Calculated properties

We ran r2SCAN on an O atom (bonded to 2 Ga and 1 Zn; 2.95 Å from the defect) at an O vacancy holding two H (charge 0; as two H on metals; the missing O was bonded to 1 Ga and 2 Zn; nearest metals Zn at 1.7 Å, Ga at 2.2 Å, Zn at 2.6 Å, Zn at 3.3 Å and Ga at 3.7 Å) in amorphous InGaZnO4 of low density (5.53 g/cm³) (remark: not checked against measurements; a learned potential made the glass; includes a lasting rearrangement of the glass; with the core hole its sign may differ) and found that its initial-state O 1s binding-energy shift (relative to its element's mean in the defect-free film) is -0.43 eV and its initial-state O 1s binding-energy shift (relative to the same atom without the defect) is -0.17 eV.
We ran r2SCAN on an O atom (bonded to 3 In and 1 Ga; 2.88 Å from the defect) at an O vacancy (charge 0; the missing O was bonded to 3 In and 1 Zn; nearest metals In at 1.8 Å, In at 2.0 Å, Zn at 2.1 Å, In at 2.6 Å and Ga at 3.3 Å) in amorphous 2:1:1 indium-gallium-zinc oxide (remark: not checked against measurements; a learned potential made the glass; with the core hole its sign may differ) and found that its initial-state O 1s binding-energy shift (relative to its element's mean in the defect-free film) is 0.21 eV and its initial-state O 1s binding-energy shift (relative to the same atom without the defect) is 0.08 eV.